Calculations on ZnHgBeTe3 (Cm, monoclinic) with MACE-MPA-0+D3(BJ) (machine-learned potential) yield a formation energy of -0.23 eV per atom.